Relaxed structures from a DFT study of cleavage through a sheet of Al on Cu sites in the (111) plane of Cu (Fm-3m); 2.01 Al per nm² or 1 per 9 primitive cells of the plane, neutral cell, cut between atomic planes 2.06 Å apart

They can include metastable forms, forms that only their symmetry keeps from distorting, and reference structures, such as a clean host or a free molecule. Many lattices were held, and may come from another functional. Learned potentials proposed many of the starting structures, and made any amorphous part.

A slab (1 Al and 62 Cu atoms), relaxed in r2SCAN with the first 9 atoms held:
63
Lattice="7.5801 0 0 3.7901 6.5646 0 0 0 24.9" pbc="T T F"
Cu 1.264 0.73 12.439
Cu 3.79 0.73 12.439
Cu 6.317 0.73 12.439
Cu 2.527 2.918 12.439
Cu 5.054 2.918 12.439
Cu 7.58 2.918 12.439
Cu 3.79 5.106 12.439
Cu 6.317 5.106 12.439
Cu 8.844 5.106 12.439
Cu 1.264 0.73 6.288
Cu 3.79 0.73 6.288
Cu 6.317 0.73 6.288
Cu 2.528 2.918 6.288
Cu 5.054 2.918 6.288
Cu 7.58 2.918 6.288
Cu 3.791 5.106 6.288
Cu 6.316 5.106 6.288
Cu 8.844 5.106 6.285
Cu 2.527 1.459 8.33
Cu 5.054 1.459 8.331
Cu 7.581 1.459 8.33
Cu 3.79 3.647 8.331
Cu 6.317 3.647 8.331
Cu 8.844 3.647 8.33
Cu 5.054 5.836 8.33
Cu 7.58 5.836 8.33
Cu 10.107 5.836 8.33
Cu 0 0 10.381
Cu 2.527 0 10.381
Cu 5.054 0.001 10.383
Cu 1.264 2.189 10.381
Cu 3.79 2.188 10.38
Cu 6.317 2.188 10.38
Cu 2.527 4.377 10.383
Cu 5.054 4.377 10.38
Cu 7.58 4.377 10.383
Cu 2.527 1.459 14.507
Cu 5.054 1.462 14.504
Cu 7.58 1.459 14.507
Cu 3.793 3.646 14.504
Cu 6.314 3.646 14.504
Cu 8.844 3.645 14.501
Cu 5.054 5.835 14.507
Cu 7.578 5.837 14.501
Cu 10.109 5.837 14.501
Cu 7.582 4.378 16.545
Cu 10.105 4.378 16.545
Cu 8.844 6.563 16.545
Cu 0.001 0.001 16.558
Cu 2.526 0.001 16.558
Cu 1.264 2.188 16.558
Cu 3.79 2.189 16.558
Cu 6.317 2.189 16.558
Cu 5.054 4.377 16.558
Cu 1.264 0.73 18.596
Cu 3.789 0.732 18.603
Cu 6.318 0.732 18.603
Cu 2.529 2.916 18.603
Cu 5.054 2.918 18.594
Cu 7.579 2.916 18.603
Cu 3.793 5.106 18.603
Cu 6.314 5.106 18.603
Al 8.844 5.106 18.698

A periodic cell of the crystal with a sheet of the guest (1 Al and 62 Cu atoms), relaxed in r2SCAN with its height free:
63
Lattice="7.5801 0 0 3.7901 6.5646 0 -1.2634 0.7294 14.4771" pbc="T T T"
Cu 1.264 0.729 1.041
Cu 3.788 0.729 1.041
Cu 6.316 0.732 1.039
Cu 2.526 2.912 1.048
Cu 5.055 2.917 1.038
Cu 7.577 2.917 1.039
Cu 3.795 5.109 1.048
Cu 6.316 5.108 1.041
Cu 8.837 5.109 1.048
Cu 2.526 1.457 3.111
Cu 5.052 1.459 3.107
Cu 7.58 1.459 3.107
Cu 3.79 3.647 3.11
Cu 6.316 3.648 3.107
Cu 8.842 3.647 3.11
Cu 5.054 5.837 3.111
Cu 7.577 5.837 3.111
Cu 10.106 5.836 3.11
Cu 1.263 2.188 5.174
Cu 3.79 2.188 5.173
Cu 6.317 2.188 5.172
Cu 2.527 4.376 5.173
Cu 5.053 4.377 5.173
Cu 7.58 4.377 5.173
Cu 3.79 6.565 5.174
Cu 6.316 6.565 5.176
Cu 8.843 6.565 5.173
Cu 1.263 0.729 7.237
Cu 3.79 0.729 7.236
Cu 6.317 0.73 7.235
Cu 2.527 2.918 7.236
Cu 5.054 2.917 7.233
Cu 7.58 2.917 7.235
Cu 3.79 5.106 7.236
Cu 6.317 5.105 7.236
Cu 8.844 5.106 7.235
Cu 0.001 1.458 9.302
Cu 2.528 1.458 9.302
Cu 5.055 1.46 9.298
Cu 1.264 3.646 9.299
Cu 3.793 3.645 9.298
Cu 6.316 3.645 9.298
Cu 2.528 5.835 9.299
Cu 5.055 5.834 9.302
Cu 7.58 5.835 9.299
Cu 1.264 2.185 11.37
Cu 3.792 2.189 11.368
Cu 6.316 2.189 11.368
Cu 2.533 4.373 11.361
Cu 5.054 4.374 11.368
Cu 7.575 4.373 11.361
Cu 3.793 6.566 11.37
Cu 6.315 6.566 11.371
Cu 8.844 6.571 11.361
Cu 1.263 0.729 13.448
Cu 3.786 0.736 13.443
Cu 6.321 0.736 13.443
Cu 2.531 2.911 13.443
Cu 5.053 2.918 13.438
Cu 7.576 2.911 13.443
Cu 3.798 5.106 13.443
Cu 6.309 5.106 13.443
Al 8.844 5.106 13.443
